Calculated properties

| Crystal | Space group | Case | Functional | Result | measured |
|---|---|---|---|---|---|
| As1 In2 N1 | P4/mmm, no. 123 | - | AM05 | cell volume per atom 18.4 Å3/atom | - |
| In2 P1 Ti6 | P6̄2m, no. 189 | - | DFT (PBEsol) | cell volume per atom 17.2 Å3/atom | - |
| InCuHfSe3 | Cmcm | - | hybrid DFT (HSE06) | calculated direct band gap 0.706 eV | - |
| As1 Be1 Li1 | P6₃/mmc, no. 194 | - | DFT (r2SCAN) | direction-averaged hole mass mh (harmonic mean) 0.373 m_e | - |
| F6 Mg1 Zn2 | P3̄1m, no. 162 | at 12 GPa | DFT (r2SCAN) | calculated direct band gap 6.020 eV | - |
| Cl6 Rb2 Zr1 | R3̄, no. 148 | - | SG4 | ε∞ (isotropic average) 3.027; orientationally averaged refractive index in the long-wavelength limit 1.740; birefringence n∥ − n⊥ relative to the optic axis 0.000 | - |
| BaSnF6 | Fm-3m | - | DFT (r2SCAN) | εs 4.5 | - |
| S | Cmcm | - | HSE06+D3 | lattice parameter along the a axis 9.842 Å; b-axis lattice constant 5.449 Å; c 3.845 Å; volumetric mass density 2.065 g/cc; average nearest-neighbour interatomic distance 1.861 Å | S (octahedral (orthorhombic), Fddd): density 2.07 g/cm³ (273 K) |